Task: estimate the r2SCAN with half a core hole result for an O atom (neighbours Ga at 1.86 Å (which has 5 O), In at 2.15 Å (6 O), In at 2.15 Å (6 O), In at 2.27 Å (6 O)) in amorphous In-Ga-O with In:Ga = 3:1 (defect-free, quenched sample 6, 1 eV broadening, energy scale calibrated to ZnO's measured peak) (remark: not checked against measurements; a learned potential made the glass).
Answer: O K-edge absorption intensity at the top of peak 1 of 3 (as a cross section) 1.23 Mb, O K-edge XAS peak cross-section (peak 2 of 3) 0.95 Mb and O K-edge absorption cross section at the 3rd of 3 peaks 0.95 Mb

Task: estimate the LAK with a full core hole on r2SCAN geometries result for an O atom (neighbours Ga at 1.83 Å (which has 4 O), Ga at 1.87 Å (4 O), Ga at 1.87 Å (4 O)) in amorphous In-Ga-O with In:Ga = 1:5 (defect-free, quenched sample 8, 1 eV broadening, energy scale calibrated to ZnO's measured peak) (remark: not checked against measurements; a learned potential made the glass).
Answer: peak photoabsorption cross section in the single-peaked O K-edge spectrum 1.11 Mb

Q: What does r2SCAN with half a core hole give for an O atom (neighbours Zn at 1.93 Å (which has 4 O), Zn at 2.04 Å (4 O), Zn at 2.07 Å (4 O), In at 2.18 Å (5 O)) in amorphous In-Zn-O with In:Zn = 1:5 (defect-free, quenched sample 3, 1 eV broadening, energy scale calibrated to ZnO's measured peak) (remark: not checked against measurements; a learned potential made the glass)?
A: The O K-edge absorption intensity at the top of peak 1 of 5 (as a cross section) is 0.94 Mb, the O K-edge XAS peak cross-section (peak 2 of 5) is 0.90 Mb, the O K-edge absorption cross section at the 3rd of 5 peaks is 0.71 Mb, the O K-edge NEXAFS peak height (absolute cross section, 4th of 5 peaks) is 0.67 Mb and the O K-edge NEXAFS peak height (absolute cross section, 5th of 5 peaks) is 0.48 Mb.

Q: What does r2SCAN with a full core hole give for an O atom (of a hydroxyl; neighbours In at 2.18 Å (which has 5 O), In at 2.30 Å (5 O), In at 2.35 Å (6 O); H at 0.977 Å; 0.98 Å from the defect) at interstitial H (charge +1; as a hydroxyl; nearest metals In at 2.6 Å, In at 2.6 Å, In at 2.7 Å, Ga at 2.8 Å and Ga at 2.8 Å) in low-density amorphous InGaZnO<sub>4</sub> (5.53 g/cm³) (1 eV broadening, energy scale calibrated to ZnO's measured peak) (remark: not checked against measurements; a learned potential made the glass; includes a lasting rearrangement of the glass)?
A: The O K-edge absorption intensity at the top of peak 1 of 3 (as a cross section) is 1.32 Mb, the O K-edge XAS peak cross-section (peak 2 of 3) is 1.28 Mb and the O K-edge absorption cross section at the 3rd of 3 peaks is 0.41 Mb.

Q: What does LAK with a full core hole on r2SCAN geometries give for an O atom (neighbours In at 2.04 Å (which has 5 O), In at 2.16 Å (5 O), In at 2.17 Å (5 O)) in amorphous In-Zn-O with In:Zn = 2:1 (defect-free, quenched sample 7, 1 eV broadening, energy scale calibrated to ZnO's measured peak) (remark: not checked against measurements; a learned potential made the glass)?
A: The O K-edge absorption intensity at the top of peak 1 of 3 (as a cross section) is 1.08 Mb, the O K-edge XAS peak cross-section (peak 2 of 3) is 0.91 Mb and the O K-edge absorption cross section at the 3rd of 3 peaks is 0.39 Mb.

Task: estimate the r2SCAN with half a core hole result for an O atom (neighbours Ga at 1.89 Å (which has 5 O), Zn at 2.12 Å (5 O), In at 2.24 Å (6 O), In at 2.33 Å (6 O)) in amorphous indium gallium zinc oxide with an atomic ratio of In:Ga:Zn = 2:3:1 (defect-free, quenched sample 3, 1 eV broadening, energy scale calibrated to ZnO's measured peak) (remark: not checked against measurements; a learned potential made the glass).
Answer: O K-edge absorption intensity at the top of peak 1 of 2 (as a cross section) 1.09 Mb and O K-edge XAS peak cross-section (peak 2 of 2) 1.21 Mb

Q: What does r2SCAN with a full core hole give for an O atom (neighbours In at 2.09 Å (which has 5 O), In at 2.09 Å (6 O), In at 2.11 Å (6 O)) in amorphous In-Zn-O with In:Zn = 5:1 (defect-free, quenched sample 6, 1 eV broadening, energy scale calibrated to ZnO's measured peak) (remark: not checked against measurements; a learned potential made the glass)?
A: The O K-edge absorption intensity at the top of peak 1 of 3 (as a cross section) is 0.90 Mb, the O K-edge XAS peak cross-section (peak 2 of 3) is 0.84 Mb and the O K-edge absorption cross section at the 3rd of 3 peaks is 0.46 Mb.

Q: What does LAK with a full core hole on r2SCAN geometries give for an O atom (neighbours Zn at 1.98 Å (which has 4 O), Zn at 1.98 Å (4 O), Zn at 2.09 Å (4 O), In at 2.10 Å (5 O); 2.54 Å from the defect) at an O vacancy (charge +2; the missing O was bonded to 1 In, 1 Ga and 2 Zn; nearest metals Zn at 2.1 Å, Zn at 2.3 Å, In at 2.4 Å, Ga at 2.4 Å and Zn at 3.3 Å) in amorphous In-Ga-Zn oxide (In:Ga:Zn = 2:1:3) (1 eV broadening, energy scale calibrated to ZnO's measured peak) (remark: not checked against measurements; a learned potential made the glass)?
A: The O K-edge absorption intensity at the top of peak 1 of 4 (as a cross section) is 0.93 Mb, the O K-edge XAS peak cross-section (peak 2 of 4) is 1.01 Mb, the O K-edge absorption cross section at the 3rd of 4 peaks is 0.81 Mb and the O K-edge NEXAFS peak height (absolute cross section, 4th of 4 peaks) is 0.46 Mb.

Task: estimate the r2SCAN with a full core hole result for an O atom (neighbours Ga at 1.84 Å (which has 4 O), Ga at 1.90 Å (5 O), Ga at 2.01 Å (5 O)) in amorphous Ga2O3 (defect-free, quenched sample 7, 1 eV broadening, energy scale calibrated to ZnO's measured peak) (remark: not checked against measurements; a learned potential made the glass).
Answer: O K-edge absorption intensity at the top of peak 1 of 4 (as a cross section) 1.06 Mb, O K-edge XAS peak cross-section (peak 2 of 4) 0.76 Mb, O K-edge absorption cross section at the 3rd of 4 peaks 0.92 Mb and O K-edge NEXAFS peak height (absolute cross section, 4th of 4 peaks) 0.49 Mb

Task: estimate the r2SCAN with half a core hole result for an O atom (neighbours Zn at 1.90 Å (which has 4 O), Zn at 1.92 Å (4 O), Zn at 1.96 Å (4 O), Zn at 2.34 Å (4 O); 2.35 Å from the defect) at an O vacancy (charge 0; the missing O was bonded to 1 Ga and 3 Zn; nearest metals Zn at 1.5 Å, Ga at 1.6 Å, Zn at 2.0 Å, Zn at 2.7 Å and Zn at 3.5 Å) in amorphous indium gallium zinc oxide with an atomic ratio of In:Ga:Zn = 1:3:6 (1 eV broadening, energy scale calibrated to ZnO's measured peak) (remark: not checked against measurements; a learned potential made the glass).
Answer: O K-edge absorption intensity at the top of peak 1 of 3 (as a cross section) 1.15 Mb, O K-edge XAS peak cross-section (peak 2 of 3) 0.92 Mb and O K-edge absorption cross section at the 3rd of 3 peaks 0.58 Mb

Q: What does r2SCAN with a full core hole give for an O atom (neighbours Ga at 1.83 Å (which has 4 O), Zn at 1.86 Å (4 O), Zn at 1.95 Å (4 O)) in amorphous Ga-Zn oxide (Ga:Zn = 2:1) (defect-free, quenched sample 6, 1 eV broadening, energy scale calibrated to ZnO's measured peak) (remark: not checked against measurements; a learned potential made the glass)?
A: The O K-edge absorption intensity at the top of peak 1 of 3 (as a cross section) is 0.78 Mb, the O K-edge XAS peak cross-section (peak 2 of 3) is 0.94 Mb and the O K-edge absorption cross section at the 3rd of 3 peaks is 1.00 Mb.

Q: What does r2SCAN with a full core hole give for an O atom (neighbours Ga at 1.83 Å (which has 4 O), Zn at 1.96 Å (4 O), Zn at 1.99 Å (4 O), Zn at 2.44 Å (5 O)) in amorphous Ga-Zn-O with Ga:Zn = 1:5 (defect-free, quenched sample 7, 1 eV broadening, energy scale calibrated to ZnO's measured peak) (remark: not checked against measurements; a learned potential made the glass)?
A: The O K-edge absorption intensity at the top of peak 1 of 2 (as a cross section) is 0.97 Mb and the O K-edge XAS peak cross-section (peak 2 of 2) is 0.84 Mb.

Task: estimate the LAK with a full core hole on r2SCAN geometries result for an O atom (neighbours Zn at 2.01 Å (which has 4 O), Zn at 2.03 Å (4 O), In at 2.04 Å (5 O), In at 2.18 Å (6 O)) in amorphous In-Ga-Zn oxide (In:Ga:Zn = 5:1:6) (defect-free, quenched sample 7, 1 eV broadening, energy scale calibrated to ZnO's measured peak) (remark: not checked against measurements; a learned potential made the glass).
Answer: O K-edge absorption intensity at the top of peak 1 of 3 (as a cross section) 0.99 Mb, O K-edge XAS peak cross-section (peak 2 of 3) 0.65 Mb and O K-edge absorption cross section at the 3rd of 3 peaks 0.47 Mb

Q: What does LAK with a full core hole on r2SCAN geometries give for an O atom (neighbours Ga at 1.88 Å (which has 4 O), Zn at 1.92 Å (4 O), Zn at 2.05 Å (4 O), Zn at 2.18 Å (5 O)) in amorphous Ga-Zn-O with Ga:Zn = 1:2 (defect-free, quenched sample 1, 1 eV broadening, energy scale calibrated to ZnO's measured peak) (remark: not checked against measurements; a learned potential made the glass)?
A: The O K-edge absorption intensity at the top of peak 1 of 2 (as a cross section) is 0.81 Mb and the O K-edge XAS peak cross-section (peak 2 of 2) is 0.97 Mb.

Q: What does LAK with a full core hole on r2SCAN geometries give for an O atom (neighbours Ga at 1.81 Å (which has 4 O), Ga at 1.87 Å (4 O), In at 2.20 Å (6 O)) in amorphous In-Ga oxide (In:Ga = 1:2) (defect-free, quenched sample 6, 1 eV broadening, energy scale calibrated to ZnO's measured peak) (remark: not checked against measurements; a learned potential made the glass)?
A: The O K-edge absorption intensity at the top of peak 1 of 3 (as a cross section) is 1.08 Mb, the O K-edge XAS peak cross-section (peak 2 of 3) is 1.10 Mb and the O K-edge absorption cross section at the 3rd of 3 peaks is 0.58 Mb.

Task: estimate the LAK with a full core hole on r2SCAN geometries result for an O atom (neighbours Ga at 1.92 Å (which has 4 O), In at 2.15 Å (5 O), Ga at 2.18 Å (5 O), In at 2.19 Å (5 O); 2.5 Å from the defect) at an O vacancy (charge +2; the missing O was bonded to 1 In and 2 Ga; nearest metals In at 2.2 Å, Ga at 2.7 Å, Ga at 2.8 Å, In at 3.3 Å and Ga at 3.5 Å) in amorphous indium gallium zinc oxide with an atomic ratio of In:Ga:Zn = 1:4:1 (1 eV broadening, energy scale calibrated to ZnO's measured peak) (remark: not checked against measurements; a learned potential made the glass).
Answer: O K-edge absorption intensity at the top of peak 1 of 4 (as a cross section) 0.76 Mb, O K-edge XAS peak cross-section (peak 2 of 4) 0.90 Mb, O K-edge absorption cross section at the 3rd of 4 peaks 0.77 Mb and O K-edge NEXAFS peak height (absolute cross section, 4th of 4 peaks) 0.41 Mb

Task: estimate the r2SCAN with a full core hole result for an O atom (neighbours Zn at 1.92 Å (which has 4 O), In at 2.04 Å (5 O), In at 2.07 Å (6 O), Ga at 2.33 Å (5 O)) in amorphous indium gallium zinc oxide with an atomic ratio of In:Ga:Zn = 2:1:1 (defect-free, quenched sample 6, 1 eV broadening, energy scale calibrated to ZnO's measured peak) (remark: not checked against measurements; a learned potential made the glass).
Answer: O K-edge absorption intensity at the top of peak 1 of 4 (as a cross section) 1.00 Mb, O K-edge XAS peak cross-section (peak 2 of 4) 0.92 Mb, O K-edge absorption cross section at the 3rd of 4 peaks 0.69 Mb and O K-edge NEXAFS peak height (absolute cross section, 4th of 4 peaks) 0.48 Mb

Q: What does LAK with a full core hole on r2SCAN geometries give for an O atom (neighbours Ga at 1.88 Å (which has 5 O), Zn at 1.95 Å (4 O), In at 2.11 Å (6 O); 2.21 Å from the defect) at an O vacancy (charge +2; the missing O was bonded to 1 In and 2 Ga; nearest metals Ga at 2.1 Å, Ga at 2.2 Å, In at 2.8 Å, In at 3.4 Å and In at 3.5 Å) in amorphous In-Ga-Zn oxide (In:Ga:Zn = 3:1:1) (1 eV broadening, energy scale calibrated to ZnO's measured peak) (remark: not checked against measurements; a learned potential made the glass)?
A: The O K-edge absorption intensity at the top of peak 1 of 2 (as a cross section) is 0.97 Mb and the O K-edge XAS peak cross-section (peak 2 of 2) is 0.76 Mb.

Q: What does LAK with a full core hole on r2SCAN geometries give for the mean spectrum of 56 random O atoms in amorphous In<sub>2</sub>O<sub>3</sub> (defect-free, 1 eV broadening, energy scale calibrated to ZnO's measured peak) (remark: not checked against measurements; a learned potential made the glass)?
A: The O K-edge absorption intensity at the top of peak 1 of 2 (as a cross section) is 0.99 Mb and the O K-edge XAS peak cross-section (peak 2 of 2) is 0.68 Mb.

Task: estimate the r2SCAN with a full core hole result for an O atom (neighbours Ga at 1.83 Å (which has 4 O), Ga at 1.88 Å (4 O), In at 2.45 Å (7 O), In at 2.62 Å (6 O)) in amorphous In-Ga-O with In:Ga = 2:1 (defect-free, quenched sample 1, 1 eV broadening, energy scale calibrated to ZnO's measured peak) (remark: not checked against measurements; a learned potential made the glass).
Answer: O K-edge absorption intensity at the top of peak 1 of 3 (as a cross section) 1.25 Mb, O K-edge XAS peak cross-section (peak 2 of 3) 0.95 Mb and O K-edge absorption cross section at the 3rd of 3 peaks 0.46 Mb

Q: What does LAK with a full core hole on r2SCAN geometries give for an O atom (neighbours Ga at 1.99 Å (which has 5 O), In at 2.10 Å (5 O), In at 2.16 Å (5 O), In at 2.48 Å (6 O)) in amorphous In-Ga-Zn oxide (In:Ga:Zn = 10:1:1) (defect-free, quenched sample 6, 1 eV broadening, energy scale calibrated to ZnO's measured peak) (remark: not checked against measurements; a learned potential made the glass)?
A: The O K-edge absorption intensity at the top of peak 1 of 2 (as a cross section) is 1.13 Mb and the O K-edge XAS peak cross-section (peak 2 of 2) is 0.39 Mb.

Q: What does r2SCAN with half a core hole give for an O atom (neighbours Zn at 1.95 Å (which has 4 O), Zn at 1.96 Å (4 O), In at 2.10 Å (5 O), Zn at 2.14 Å (4 O)) in amorphous In-Zn-O with In:Zn = 1:3 (defect-free, quenched sample 6, 1 eV broadening, energy scale calibrated to ZnO's measured peak) (remark: not checked against measurements; a learned potential made the glass)?
A: The O K-edge absorption intensity at the top of peak 1 of 2 (as a cross section) is 1.03 Mb and the O K-edge XAS peak cross-section (peak 2 of 2) is 0.83 Mb.

Task: estimate the r2SCAN with half a core hole result for an O atom (neighbours Ga at 1.85 Å (which has 4 O), Zn at 2.06 Å (4 O), In at 2.08 Å (5 O)) in amorphous In-Ga-Zn oxide (In:Ga:Zn = 3:1:2) (defect-free, quenched sample 6, 1 eV broadening, energy scale calibrated to ZnO's measured peak) (remark: not checked against measurements; a learned potential made the glass).
Answer: O K-edge absorption intensity at the top of peak 1 of 2 (as a cross section) 1.07 Mb and O K-edge XAS peak cross-section (peak 2 of 2) 1.15 Mb

Q: What does r2SCAN with a full core hole give for an O atom (neighbours Ga at 1.81 Å (which has 4 O), Ga at 1.85 Å (4 O), Zn at 1.99 Å (4 O)) in amorphous Ga-Zn-O with Ga:Zn = 5:1 (defect-free, quenched sample 2, 1 eV broadening, energy scale calibrated to ZnO's measured peak) (remark: not checked against measurements; a learned potential made the glass)?
A: The O K-edge absorption intensity at the top of peak 1 of 4 (as a cross section) is 1.08 Mb, the O K-edge XAS peak cross-section (peak 2 of 4) is 1.00 Mb, the O K-edge absorption cross section at the 3rd of 4 peaks is 0.75 Mb and the O K-edge NEXAFS peak height (absolute cross section, 4th of 4 peaks) is 0.49 Mb.